Computed values

Formula  Case  Method  Remark  Result
wz-ZnS with a cation-site Mg concentration of 16.7%  stress-free, one quasi-random Zn40Mg8S48 cell, single domain  HSE06  not checked against measurements  elastic stiffness C11 115 GPa; elastic stiffness C12 55 GPa; elastic stiffness C13 44 GPa; elastic stiffness C33 131 GPa; elastic stiffness C44 27 GPa
polar orthorhombic HfO₂ (space group Pca2_1) with 6.25% of the cations replaced by Al and 3.12% by Mo  stress-free, one quasi-random Hf29Al2MoO64 cell, single domain, axis 1 the long one and 3 along the polarization as counted from fluorite  PBEsol  not checked against measurements  elastic stiffness C11 317 GPa; elastic stiffness C22 376 GPa; elastic stiffness C33 378 GPa; elastic stiffness C23 123 GPa; elastic stiffness C13 91 GPa; elastic stiffness C12 117 GPa
polar orthorhombic (Pca21) HfO2 with Al on 3.12% of the cation sites, Sc on 3.12% of the cation sites and compensating vacancies on 1.56% of the O sites  stress-free, one quasi-random Hf30AlScO63 cell, single domain, axis 1 the long one and 3 along the polarization as counted from fluorite  PBEsol  not checked against measurements  elastic stiffness C11 361 GPa; elastic stiffness C22 380 GPa; elastic stiffness C33 363 GPa; elastic stiffness C23 125 GPa; elastic stiffness C13 109 GPa; elastic stiffness C12 143 GPa
polar Pca2₁ Hf₀.₅Zr₀.₅O₂ with cation-site Y and anion-site F fractions of 3.12% and 1.56% respectively  stress-free, one quasi-random Zr16Hf15YO63F cell, single domain, axis 1 the long one and 3 along the polarization as counted from fluorite  r2SCAN  not checked against measurements  elastic stiffness C11 364 GPa; elastic stiffness C22 396 GPa; elastic stiffness C33 389 GPa; elastic stiffness C23 129 GPa; elastic stiffness C13 106 GPa; elastic stiffness C12 140 GPa
polar orthorhombic Hf₀.₇₅Zr₀.₂₅O₂ with Ti substituting for 6.25% of the cations  stress-free, one quasi-random Hf23Zr7Ti2O64 cell, single domain, axis 1 the long one and 3 along the polarization as counted from fluorite  r2SCAN+rVV10  not checked against measurements  elastic stiffness C11 368 GPa; elastic stiffness C22 402 GPa; elastic stiffness C33 392 GPa; elastic stiffness C23 125 GPa; elastic stiffness C13 100 GPa; elastic stiffness C12 137 GPa
wurtzite-type GaN substituted with calcium on 18.8% of the cation sites and compensating nitrogen vacancies on 6.25% of the nitrogen sites  stress-free, one quasi-random Ga39Ca9N45 cell, single domain  HSE06  not checked against measurements  elastic stiffness C11 236 GPa; elastic stiffness C12 101 GPa; elastic stiffness C13 82 GPa; elastic stiffness C33 240 GPa; elastic stiffness C44 66 GPa
polar orthorhombic (Pca21) Hf0.5Zr0.5O2 with La on 6.25% of the cation sites and W on 3.12% of the cation sites  stress-free, one quasi-random Zr15Hf14La2WO64 cell, single domain, axis 1 the long one and 3 along the polarization as counted from fluorite  HSE06  not checked against measurements  elastic stiffness C11 238 GPa; elastic stiffness C22 369 GPa; elastic stiffness C33 367 GPa; elastic stiffness C23 115 GPa; elastic stiffness C13 64 GPa; elastic stiffness C12 89 GPa
polar orthorhombic ZrO₂ (space group Pca2_1) with 6.25% of the cations replaced by Sr and 12.5% by Nb  stress-free, one quasi-random Zr26Nb4Sr2O64 cell, single domain, axis 1 the long one and 3 along the polarization as counted from fluorite  r2SCAN+rVV10  not checked against measurements  elastic stiffness C11 305 GPa; elastic stiffness C22 352 GPa; elastic stiffness C33 367 GPa; elastic stiffness C23 124 GPa; elastic stiffness C13 98 GPa; elastic stiffness C12 118 GPa
polar Pca2₁ HfO₂ with cation-site Y and anion-site H fractions of 6.25% and 3.12% respectively  stress-free, one quasi-random Hf30Y2O62H2 cell, single domain, axis 1 the long one and 3 along the polarization as counted from fluorite  r2SCAN  not checked against measurements  elastic stiffness C11 370 GPa; elastic stiffness C22 401 GPa; elastic stiffness C33 396 GPa; elastic stiffness C23 130 GPa; elastic stiffness C13 108 GPa; elastic stiffness C12 142 GPa
polar orthorhombic HfO₂ (space group Pca2_1) with 6.25% of the cations replaced by Sc and 6.25% by P  stress-free, one quasi-random Hf28Sc2P2O64 cell, single domain, axis 1 the long one and 3 along the polarization as counted from fluorite  r2SCAN  not checked against measurements  elastic stiffness C11 262 GPa; elastic stiffness C22 352 GPa; elastic stiffness C33 362 GPa; elastic stiffness C23 131 GPa; elastic stiffness C13 84 GPa; elastic stiffness C12 108 GPa
polar orthorhombic (Pca21) HfO2 with Mg on 3.12% of the cation sites and Mo on 3.12% of the cation sites  stress-free, one quasi-random Hf30MgMoO64 cell, single domain, axis 1 the long one and 3 along the polarization as counted from fluorite  LDA  not checked against measurements  elastic stiffness C11 407 GPa; elastic stiffness C22 404 GPa; elastic stiffness C33 391 GPa; elastic stiffness C23 135 GPa; elastic stiffness C13 126 GPa; elastic stiffness C12 161 GPa
wurtzite Al₀.₆₇Sc₀.₃₃N alloyed with Mg and Si at 2.08% and 2.08% of the cation sites, respectively  stress-free, one quasi-random Al30Sc16SiMgN48 cell, single domain  PBEsol  not checked against measurements  elastic stiffness C11 293 GPa; elastic stiffness C12 146 GPa; elastic stiffness C13 131 GPa; elastic stiffness C33 185 GPa; elastic stiffness C44 96 GPa